Computed values

[r2SCAN+rVV10] Tl2PuGeTe4 [P2/m]: thallium 6s occupation number per atom = 1.9, mean energy of the filled thallium 6s states measured from the Fermi level = -4.79 eV, thallium 6p occupation number per atom = 1.1, plutonium 6d occupation number per atom = 2.4, plutonium 5f occupation number per atom = 5.2, mean energy of the filled plutonium 5f states measured from the Fermi level = -1.45 eV
[r2SCAN+rVV10] KScGeCl6 [P-31c]: average volume of potassium atoms by Bader partitioning = 21.5 Å³, average volume of scandium atoms by Bader partitioning = 9.7 Å³, average volume of germanium atoms by Bader partitioning = 16.1 Å³, average volume of chlorine atoms by Bader partitioning = 33.6 Å³
[r2SCAN meta-GGA] MgCuAu14 [P4/mmm]: real permittivity ε′ at 633 nm = -11, ε″(633 nm) = 3.6
[r2SCAN meta-GGA] Sr2Pd4Ga3 [Cmce]: Im ε_inter at ħω = 0.5 eV = 95, Im ε_inter at ħω = 0.75 eV = 59, Im ε_inter at ħω = 1 eV = 38, Im ε_inter at ħω = 1.25 eV = 25, Im ε_inter at ħω = 1.5 eV = 21, Im ε_inter at ħω = 2 eV = 13
[r2SCAN meta-GGA] KGeBS4 [P21]: enthalpy of formation = -0.8 eV atom⁻¹
[r2SCAN meta-GGA] K2RuO3 [P63/m]: volume = 21 Å³/atom
[r2SCAN meta-GGA] CsTlSbF5 [Cmcm]: antimony 5s occupation number per atom = 1.5, Sb 5s-band center vs. VBM (occupied states) = -5.33 eV, antimony 5p occupation number per atom = 1.3, Sb 5p-band center vs. VBM (occupied states) = -3.59 eV, fluorine 2p occupation number per atom = 5.6, F 2p-band center vs. VBM (occupied states) = -3.25 eV
[r2SCAN meta-GGA] Sr3HgIn [Cmcm]: energy width ΔE of the hyperbolic window = 0.00 eV, mean imaginary part of the interband dielectric function from 800 to 2500 nm = 37
[r2SCAN shifted to the HSE06 gap] ZnAl2SiO6 [C2/c]: static refractive index n(0) = 1.52, high-frequency relative permittivity = 2.31, refractive index n (λ = 589 nm) = 1.53, optical birefringence (λ → ∞) = 0.048, 589 nm birefringence = 0.049, V-number = 65
[r2SCAN meta-GGA] LaRu2Si2 [I4/mmm]: volume = 18 Å³/atom
[r2SCAN meta-GGA] 6-manganese tetraphosphide [P-1]: enthalpy of formation = -0.3 eV atom⁻¹
[r2SCAN meta-GGA] PbCrIO6 [P312]: average volume of lead atoms by Bader partitioning = 22.0 Å³, average volume of chromium atoms by Bader partitioning = 7.8 Å³, average volume of iodine atoms by Bader partitioning = 8.8 Å³, average volume of oxygen atoms by Bader partitioning = 14.4 Å³
[r2SCAN meta-GGA] CaAl2Si2 [P-3m1]: Im ε_inter at ħω = 3 eV = 30, Im ε_inter at ħω = 5 eV = 9.9
[r2SCAN meta-GGA] Pd4Pt5Cu [P4/mmm]: enthalpy of formation = -0.1 eV atom⁻¹
[r2SCAN+rVV10] Rb4SbBr [C2/c]: principal EFG component Vzz at the Sb site = 5.78 ×10²¹ V/m², quadrupole asymmetry parameter for antimony = 0.28, magnitude of CQ(Sb) = 75.8 MHz, highest-frequency Sb NQR line = 22.4 MHz, principal EFG component Vzz at the Br site = -0.45 ×10²¹ V/m², quadrupole asymmetry parameter for bromine = 0.52
[r2SCAN+U] vanadyl difluoride [Cc]: magnetic polarization J = 0.078 T